| formula | case | functional | remark | result |
|---|---|---|---|---|
| gas-phase ion-pair formation e⁻ + Zr(NMe2)3(O2CH) → Zr(NMe2)3⁺ + O2CH⁻ + e⁻ | - | PBE0-D3(BJ)//ωB97X-D3(BJ) | not checked against measurements | thermochemical threshold energy at 0 K 7.26 eV |
| amorphous Ga-Zn oxide (Ga:Zn = 5:1) | Ga atom (bonded to 4 O at 1.82 to 1.88 Å) (the higher in coupling of 2 such), defect-free, quenched sample 3 | r2SCAN with semicore states | such values missed their lab check; a learned potential made the glass | quadrupole coupling C_Q of ⁷¹Ga 18.3 MHz |
| initially bare β-Si3N4(10-10) surface after substitution of 3 Br for each of 3.0 N atoms per nm² | simulation cell with a 1.32 nm² cross-section parallel to the surface | r2SCAN+rVV10 | a rebuilt layer, which a real surface needn't reach; this coverage is unstable against its neighbours, or a lower structure was missed | shift of the vacuum level from the unmodified surface (against the potential deep in the slab) -0.22 eV |
| amorphous SiO2 with one OH group per six Si atoms (Si36O75H6 model) | reaction Si-O + CH3OH → Si-OCH3 + H-O of one molecule with one Si-O bond, lowest located in a site search for this bond type | r2SCAN on r2SCAN+rVV10 geometries | barely checked against measurements; the glass is a bond-switching model; probably about 0.2 eV too low, to judge by coupled cluster on molecules | transition-state energy (relative to the free gas and the empty glass) 0.45 eV |
| rutile tin(IV) oxide | iron replacing tin, energetically preferred configuration in each charge state | DFT-HSE06 | the supercell may bias an open shell's anisotropy; not checked against measurements | change in formation energy at a hydrostatic volume change of -1.5% (charge 0) -104 meV; change in formation energy at a hydrostatic volume change of +1.5% (charge 0) 93 meV; change in formation energy at +2% biaxial strain in the (001) plane (charge 0) -25 meV; change in formation energy at -1% strain under uniaxial stress along [100] (charge 0) -2 meV; change in formation energy at +1% strain under uniaxial stress along [100] (charge 0) 0 meV |
| am-Ga2O3 | Ga atom (bonded to 4 O; 3.83 Å from the defect) at an O vacancy holding one H (charge +1; as H on metal; the missing O was bonded to 3 Ga; nearest metals Ga at 1.7 Å, Ga at 1.9 Å, Ga at 2.3 Å, Ga at 3.0 Å and Ga at 3.7 Å) | DFT-r2SCAN | such values missed their lab check; a learned potential made the glass | quadrupole coupling C_Q of ⁷¹Ga -14.9 MHz; field-gradient asymmetry η 0.35 |
| Si vacancy with 3 extra H atoms near the SiO2/strained-Si0.75Ge0.25(001) interface, strained to Si | distance from interface 1 into the Si0.75Ge0.25: 3.5 Å | HISS | one site in one model; a nearby site is lower; a lower state of another sort isn't counted; includes a wider rearrangement of the stack; not checked against measurements | passivation reaction energy (negative if exothermic) exchanging atoms with H2 molecules (Fermi level at mid-gap of Si0.75Ge0.25) -2.74 eV |
| a regular Hf atom (as a self-trapping site) near the interface of HfO2/nitrided SiO2 on Si(001) | 3.3 Å into the amorphous HfO2 from interface 3, the second interface of SiO2 with HfO2, at a site bonded to 5 O | TASK | one site in one model; shallow levels aren't counted | stable charge across the gap of Si 0.00 e |